Calculated properties

1. trigonal Nb4V2CN5 (P3m1): PBEsol near-Fermi-level density of states (DOS, window half-width ≈ 0.4 eV) 0.359 states/eV per atom
2. VTiTaO6 (P42nm), neutral O interstitial, 36-atom cell: r2SCANh computed largest eigenvalue gap in the neighborhood of the Fermi level 0.671 eV, computed energy gap between occupied and unoccupied states 0.210 eV, total spin moment per cell 6 Bohr magnetons, maximum local spin moment 1.544 Bohr magnetons
3. CaMnIrGe2 (I-4m2), (100) surface, 4.0 Å film: HSE06 (remark: doubtful: it includes the strain energy of another functional's geometry) surface energy σ 1.07 J m⁻²
4. Ti4In3 (P63/m): PBEsol minimum optical phonon frequency ω_min at the Γ point (imaginary modes negative) 85.71 cm^-1
5. orthorhombic B2NP (Pmn2_1): TASK computed largest eigenvalue gap in the neighborhood of the Fermi level 0.571 eV, computed energy gap between occupied and unoccupied states 0.571 eV
6. monoclinic In3Ga4AlSb8 (Pm): HSE06 computed largest eigenvalue gap in the neighborhood of the Fermi level 0.441 eV, computed energy gap between occupied and unoccupied states 0.441 eV
7. La2InGe (Amm2), (010) surface, 4.6 Å film: HSE06 computed bandgap energy 0.00 eV
8. orthorhombic Be2Cd2STe3 (Pmm2): HLE16 computed bandgap energy 1.92 eV